Task: estimate the LAK on r2SCAN geometries result for an O atom (bonded to 1 In and 2 Zn at 1.89 to 2.09 Å) in amorphous InGaZnO4 (cooled at 270 K/ps) (defect-free, quenched sample 2) (remark: such values missed their lab check; a learned potential made the glass).
Answer: C_Q (e²qQ/h) of ¹⁷O 1.60 MHz